compound	symmetry	case	theory	remark	CBM effective mass [m_e]	expt.
Ba2PbAs2	Cmc21	-	r²SCAN	-	0.37	-
α-Si₃N₄	P31c	-	GGA-PBE	-	0.71	Si3N4 (amorphous): electron mass 0.5 m_e (film, approximate value)
SnWO₅	I4mm	-	GGA-PBE	-	1.38	-
KLaZr₂O₆	I4̄2m	(001)-plane biaxial strain: +1.6%, cell clamped out of plane	GGA-PBE	doubtful	1.59	-
Zn3S2Se	Cm	-0.8% uniaxial strain along [100]	GGA-PBEsol	-	0.15	-
wurtzite MgTe	-	(101̄0)-plane biaxial strain: +3%, cell clamped out of plane	r2SCAN+SOC	-	0.19	-
Na3WN3	Cc	+1.5% biaxial strain in the (010) plane, other dimensions held	GGA-PBE	-	0.75	-
KBiHf2O6	C2/m	-	GGA-PBE	-	1.38	-